DFT results

Crystal	Symmetry	System	Functional	Result
ZnInGaO4	R3m	Fe_Zn, modeled as ordered, net defect charge +1 e, N↑ − N↓ = 5	DFT (r2SCAN)	shortest Fe–O interatomic distance 1.92 Å; bond-stretching force constant k between Fe and its nearest O neighbor 8.1 eV/Å²; Fe–O distance (2nd to 4th nearest O atoms) 1.92 Å; k_stretch(Fe–O) for the 2nd–4th closest O atoms to Fe 8.7 eV/Å²; interatomic distance r(Fe–O) to the 5th closest O atom 2.38 Å; k_stretch(Fe–O) for the 5th nearest O -1.1 eV/Å²
beta-Ga2O3	C2/m	Fe on Ga's site, octahedral Ga site, charge +2, 3 unpaired electrons	hybrid DFT (HSE06)	interatomic distance r between Fe and its 5th–6th closest O atoms 1.96 Å; bond-stretching force constant k between Fe and its 5th through 6th closest O atoms 3.2 eV/Å²